Computed values

Compound & Space group & System & Theory & Remark & Result \\
\hline
LaGa$_{3}$ & Pm$\bar{3}$m & - & AM05 & - & mean Fermi velocity 5.846 10⁵ m/s \\
IrRhCo$_{2}$ & P2/m & - & DFT-PBEsol & doubtful & mean Fermi velocity 2.309 10⁵ m/s \\
WC & P63mc & on the lattice of WN & DFT-r2SCAN & - & mean Fermi velocity 4.043 10⁵ m/s \\
Fe$_{2}$PBr & R$\bar{3}$m & at 9 GPa & revTPSS & - & mean Fermi velocity 2.101 10⁵ m/s; largest spin moment on one atom 0.984 μB \\